First-principles data

1. a-In-Ga-O (cation ratio In:Ga = 1:1), In atom (bonded to 4 O at 2.05 to 2.13 Å), quenched sample no. 5, free of defects: r2SCAN with semicore states (remark: such values missed their lab check, which had only other elements; a learned potential made the glass) quadrupole coupling C_Q of ¹¹⁵In 255 MHz
2. a-In-Zn-O (cation ratio In:Zn = 1:2), In atom (bonded to 5 O at 2.11 to 2.17 Å), quenched sample no. 3, free of defects: r2SCAN with semicore states (remark: such values missed their lab check, which had only other elements; a learned potential made the glass) quadrupole coupling C_Q of ¹¹⁵In 248 MHz
3. amorphous In-Ga-Zn-O (In:Ga:Zn = 10:1:1), In atom (bonded to 6 O at 2.12 to 2.27 Å), quenched sample no. 6, free of defects: LAK on r2SCAN geometries (remark: such values missed their lab check, which had only other elements; a learned potential made the glass) quadrupole coupling C_Q of ¹¹⁵In 182 MHz
4. a-In-Zn-O (cation ratio In:Zn = 2:1), In atom (neighbours O at 2.07, 2.13, 2.17, 2.29 and 2.31 Å; H at 1.87 Å; nearest metal Zn at 3.22 Å; 1.87 Å from the defect) at an O vacancy holding two H (charge 0; as two H on metals; the missing O was bonded to 4 In; nearest metals In at 1.9 Å, In at 2.1 Å, In at 2.4 Å, In at 2.6 Å and In at 3.4 Å): HSE06 on r2SCAN geometries (remark: such values missed their lab check, which had only other elements; a learned potential made the glass) quadrupole coupling C_Q of ¹¹⁵In -203 MHz, field-gradient asymmetry η 0.82
5. amorphous In-Ga-Zn oxide (In:Ga:Zn = 3:2:1), In atom (neighbours O at 2.02, 2.03, 2.06 and 2.14 Å; nearest metal In at 3.22 Å; 2.37 Å from the defect) at an O vacancy (charge +2; the missing O was bonded to 4 In; nearest metals In at 2.2 Å, In at 2.4 Å, In at 2.5 Å, In at 2.5 Å and In at 3.0 Å): LAK on r2SCAN geometries (remark: such values missed their lab check, which had only other elements; a learned potential made the glass) quadrupole coupling C_Q of ¹¹⁵In 307 MHz, field-gradient asymmetry η 0.85
6. a-In-Ga-O (cation ratio In:Ga = 3:1), In atom (bonded to 4 O; 3.06 Å from the defect) at an O vacancy (charge +2; the missing O was bonded to 2 In and 1 Ga; nearest metals Ga at 2.1 Å, In at 2.5 Å, In at 2.7 Å, In at 3.1 Å and In at 3.2 Å): LAK on r2SCAN geometries (remark: such values missed their lab check, which had only other elements; a learned potential made the glass) quadrupole coupling C_Q of ¹¹⁵In -222 MHz
7. amorphous form of In₂O₃, In atom (bonded to 6 O; 3.48 Å from the defect) at interstitial H (charge -1; as H on metal; nearest metals In at 1.8 Å, In at 2.0 Å, In at 3.1 Å, In at 3.2 Å and In at 3.2 Å): HSE06 on r2SCAN geometries (remark: such values missed their lab check, which had only other elements; a learned potential made the glass; usually not the lowest form at this charge) quadrupole coupling C_Q of ¹¹⁵In 172 MHz
8. amorphous In-Ga-Zn-O (In:Ga:Zn = 3:1:1), In atom (bonded to 6 O; 3.94 Å from the defect) at an O vacancy with one H 2.7 Å away (charge -1; as H on metal; the missing O was bonded to 4 In; the metals nearest to the vacant site are In at 1.9 Å, In at 2.3 Å, In at 2.6 Å, In at 2.7 Å and In at 2.8 Å): r²SCAN (remark: such values missed their lab check, which had only other elements; a learned potential made the glass; it may ionize in a larger cell; metals trap two of the electrons, and in HSE06 such forms are almost never as stable as charge +1) quadrupole coupling C_Q of ¹¹⁵In -188 MHz, field-gradient asymmetry η 0.51